Simulation summary

Within DFT (PBE), Al3SbAs2 (P3m1) (+6.75% shear, axes [11-20] and [1-100]) is found to have a calculated minimum direct band gap of 0.247 eV.